| compound | symmetry | theory | remark | result |
|---|---|---|---|---|
| Cr4Al5 | I4/mmm | DFT-r2SCAN | doubtful | elastic stiffness coefficient c44 109.2 GPa; max. Γ phonon freq. (computed cell) 340.1 1/cm; Poisson's ratio νH in the Hill approximation 0.131; polycrystalline longitudinal sound velocity 6.433 km/s; aggregate shear-wave velocity VS 4.193 km/s; Debye temperature (elastic) 559.8 K |
| InAg2Mg2 | No. 127 | PET-OMat-S (machine-learned potential) | - | elastic stiffness coefficient c44 32.71 GPa; Poisson's ratio νH in the Hill approximation 0.320; polycrystalline longitudinal sound velocity 3.704 km/s; aggregate shear-wave velocity VS 1.907 km/s; Debye temperature (elastic) 232.6 K |
| Cd3ZnSe4 | I-42m | Stillinger-Weber (force field) | - | elastic stiffness coefficient c44 36.10 GPa; Poisson's ratio νH in the Hill approximation 0.268; polycrystalline longitudinal sound velocity 4.180 km/s; aggregate shear-wave velocity VS 2.352 km/s; Debye temperature (elastic) 261.7 K |
| CoPd8 | I4/mmm | EAM (force field) | - | elastic stiffness coefficient c44 80.29 GPa; Poisson's ratio νH in the Hill approximation 0.373; polycrystalline longitudinal sound velocity 4.856 km/s; aggregate shear-wave velocity VS 2.186 km/s; Debye temperature (elastic) 301.9 K |